{"compound": "orthorhombic Y₂PdAuAl₄", "space_group": "Amm2, no. 38", "system": "neutral point defect Y_{Al} (5-fold site), pure-element reservoirs, 32-atom supercell", "method": "PET-OMat-S (machine-learned potential)", "formation energy [eV]": 1.44}
{"compound": "tetragonal CaMgPt₂Al", "space_group": "I4̄m2, no. 119", "system": "(100) surface plane, 12.3 Å thick", "method": "rev-vdW-DF2", "E_vac − EF [eV]": 3.84}
{"compound": "triclinic sodium pyrosulfate", "space_group": "P1̄, no. 2", "method": "DFT-HSE06", "theoretical widest band gap in the vicinity of the Fermi level [eV]": 7.334, "theoretical gap between the highest occupied and lowest unoccupied levels [eV]": 7.334}
{"compound": "orthorhombic HgP₂", "space_group": "Pna2₁, no. 33", "method": "SevenNet-l3i5 (machine-learned potential)", "B0 [GPa]": 59}
{"compound": "tetragonal Nb₂₃ReAl₈", "space_group": "I4̄m2, no. 119", "method": "DFT-r2SCAN", "density of states within about 0.4 eV of the Fermi energy [states/eV per atom]": 1.120}
{"compound": "monoclinic In₅GaSe₃S₃", "space_group": "Cm, no. 8", "system": "2D sheet, 2 ML", "method": "r2SCAN+D3(BJ)-ATM", "electron effective mass m* [mₑ]": 0.21}
{"compound": "hexagonal ordered W₀.₇₅Mo₀.₂₅S₀.₅Se₁.₅", "space_group": "P6̄m2, no. 187", "system": "neutral point defect Vac_{Se} (site 2 of 3), pure-element reservoirs, 36-atom supercell", "method": "r2SCAN+rVV10", "formation energy [eV]": 3.21}
{"compound": "orthorhombic W₂Pt₃Pd", "space_group": "Pmm2, no. 25", "system": "(110) surface plane, 4.5 Å thick", "method": "vdW-DF2", "density of states within about 0.2 eV of the Fermi energy [states/eV per atom]": 0.816}
{"compound": "Pd8GaTe2", "space_group": "P-1", "method": "r2SCAN+SOC", "density of states within about 0.4 eV of the Fermi energy [states/eV per atom]": 0.403}
{"compound": "BaIrSnGe", "space_group": "P4/nmm", "system": "Pd substituting for Ir, 1 in 8", "method": "DFT-PBEsol", "density of states within about 0.4 eV of the Fermi energy [states/eV per atom]": 0.513}
{"compound": "orthorhombic lead tetraborate", "space_group": "Pmn2₁, no. 31", "system": "point defect S_{O} (site 1 of 4), sublattice concentration 1/28", "method": "DFT-PBEsol", "remark": "doubtful: the cell isn't fully relaxed", "theoretical widest band gap in the vicinity of the Fermi level [eV]": 3.542, "theoretical gap between the highest occupied and lowest unoccupied levels [eV]": 3.542}
{"compound": "rhombohedral LiAg₂BiCl₆", "space_group": "R3, no. 146", "system": "neutral point defect Vac_{Ag} (site 1 of 2), 30-atom supercell", "method": "DFT-PBEsol", "remark": "doubtful", "total spin moment ms of the cell [μB]": 0.345, "maximum atom-resolved spin moment [μB]": 0.049}
{"compound": "cubic perovskite SrFeO3", "space_group": "Pm-3m", "system": "Zr substituting for Sr, 25% Zr", "method": "DFT-r2SCAN", "remark": "doubtful: the result may have an error that comes from the set-up or the analysis", "mean distance between the dopant and its 12 nearest neighbours [Å]": 2.535}
{"compound": "AgSO4", "space_group": "P-1", "system": "neutral O interstitial, 36-atom cell", "method": "DFT-r2SCAN", "density of states within about 0.4 eV of the Fermi energy [states/eV per atom]": 0.301}
{"compound": "Al5As2Sb3", "space_group": "Cm", "system": "(010) surface, 4.2 Å film", "method": "DFT-HSE06", "γ_surf [J m⁻²]": 0.54}
{"compound": "tetragonal Ru₄FeGa₅", "space_group": "P4/mmm, no. 123", "method": "MACE-MPA-0 (machine-learned potential)", "remark": "without LO-TO splitting", "top zone-centre optical mode [cm-1]": 197}